Simulation summary

GGA-PBE gives GaNi2Fe3La (P63/mmc, hexagonal) a net magnetic moment of 1.03 μB per atom. When unstrained SrRuO3 (orthorhombic) is measured, the saturation moment per atom is 0.28 μB (low temperature). DFT-LDA predicts that SrRuO3 (I4/mcm) (+2% uniaxial strain along [110]) has a net magnetic moment of 0.28 μB per atom. Experimentally, unstrained FeNi3 (Cu3Au type, Pm-3m) has a saturation moment per atom of 1.2 μB (0 K, ordered state). GGA-PBEsol predicts that FeNi3 (R-3m, rhombohedral) (under biaxial strain of -1% in the (0001) plane) has a net magnetic moment of 1.06 μB per atom. PBE+U predicts that LiFe2Ni3O8 (R3m) has a net magnetic moment of 0.21 μB per atom. RPBE predicts that ordered MnCd0.5Zn0.5 (P4/mmm, tetragonal) has a net magnetic moment of 1.64 μB per atom. GGA-PBEsol predicts that CdV2Se4 (Fd-3m) (on the lattice of CdCr2Se4) has a net magnetic moment of 0.57 μB per atom. GGA-PBEsol gives FeTiLa2O6 (P4/mmm, tetragonal) a net magnetic moment of 0.32 μB per atom. MS2 predicts that a 2D form of VHfS4 (under an in-plane biaxial strain of +1%) has a net magnetic moment of 0.17 μB per atom. PW91 gives Al2FeLa3O9 (P4/mmm, tetragonal) (remark: doubtful) a net magnetic moment of 0.16 μB per atom. GGA-PBE gives Mo2NbReS8 (P-6m2, hexagonal) a net magnetic moment of 0.04 μB per atom. PW91+U gives VTi3O8 (C2/m, monoclinic) (under biaxial strain of +0.75% in the (100) plane) a net magnetic moment of 0.08 μB per atom. GGA-PBEsol gives MoNbO5 (Amm2, orthorhombic) (under biaxial strain of -2.25% in the (001) plane) (remark: doubtful) a net magnetic moment of 0.03 μB per atom. GGA-PBEsol predicts that Ni8CO (P4/mmm) (spins ferromagnetic) has a net magnetic moment of 0.23 μB per atom. GGA-PBEsol predicts that MoFe2 (P63/mmc, hexagonal) (biaxially strained by +3% in the (10-10) plane, cell otherwise fixed) (remark: doubtful) has a net magnetic moment of 0.39 μB per atom. GGA-PBEsol gives AuPtFe6 (P4/mmm, tetragonal) a net magnetic moment of 2.02 μB per atom. r²SCAN gives trirutile CrLi2F6 (P42/mnm, tetragonal) a net magnetic moment of 0.22 μB per atom. GGA-PBEsol gives FeNiP (Pm) (-2% biaxial strain in the (010) plane) a net magnetic moment of 0.37 μB per atom. revPBE predicts that BaMnPBi (I4/mmm) has a net magnetic moment of 0.00 μB per atom. GGA-PBE predicts that FeCrO3 (R32, rhombohedral) (under biaxial strain of +0.75% in the (11-20) plane) has a net magnetic moment of 0.00 μB per atom. DFT-LDA gives Co2Cu2InAl (P-6m2) a net magnetic moment of 0.28 μB per atom. In the lab, Pt3Fe (disordered, Fm-3m) shows a saturation moment per atom of 1 μB (disordered by plastic deformation, 24.9 at.% Fe). SCAN gives L12 Pt3Fe (Pm-3m) (remark: not the ground state) a net magnetic moment of 1.16 μB per atom. PW91 gives VLiTe2 (R-3m, rhombohedral) a net magnetic moment of 0.51 μB per atom. SCAN predicts that manganese(II) oxide (MnO) (R-3m, rhombohedral) (ε_[11-20] = -2%, uniaxial) has a net magnetic moment of 0.00 μB per atom. GGA-PBE predicts that LuEuCl6 (P-6, hexagonal) has a net magnetic moment of 0.75 μB per atom.